First-principles data

With DFT (PBEsol), we obtain for the manganese nickel oxide MnNi3O4 (P2/m, No. 10) a N(E) within ~0.4 eV of E_F of 0.415 states/eV per atom and a largest local spin magnetic moment μ_spin of 3.686 μB.

With DFT (PBEsol), we obtain for the titanium iridium nickel silicide TiIrNi2Si4 (Pm, No. 6) a crystal density of 7.679 g/cm3, a mean distance to the closest neighbouring atom of 2.380 Å, an a of 5.060 Å, a b lattice parameter of 3.746 Å, a c-axis lattice parameter of 5.846 Å and an interaxial angle β in the conventional cell of 113.5 deg.

As measured, TiHfO4 (orthorhombic, Pbcn) has an optical gap of 3.42 eV (film, annealed, indirect allowed transition, XPS Hf:Ti 0.38:0.62, optical absorption). With HSEsol, we obtain for the titanium hafnium oxide TiHfO4 (Pnc2, No. 30) (using the SnHfO4 cell parameters) a theoretical E_g of 4.42 eV.

Calculations on Sn2SiGeO8 (Cmmm, No. 65) (pressure: 2 GPa) with revPBE yield a theoretical min. direct gap of 1.693 eV.

With GFN1-xTB (tight binding), we obtain for Ga5P2As2Sb (Cm) a cell volume per atom of 24.2 Å3/atom.

With DFT (PBEsol), we obtain for the potassium bismuth hafnium oxide KBiHf2O6 (Pmm2, No. 25) (pressure: 10 GPa) an a of 3.996 Å, a b lattice parameter of 8.135 Å, a c-axis lattice parameter of 4.082 Å, a crystal density of 8.774 g/cm3, a mean distance to the closest neighbouring atom of 2.112 Å and a minimum first-shell distance around K of 2.790 Å.

Calculations on the cobalt gallium oxide CoGa2O4 (Fd-3m, No. 227) with vdW-DF-cx yield a theoretical min. direct gap of 0.741 eV.

With PET-OMat-S (machine-learned potential), we obtain for MnCoPd3Ni3 intermetallic (P-4m2, No. 115) ((001) plane strained biaxially by -0.5%) a cell volume per atom of 12.9 Å3/atom.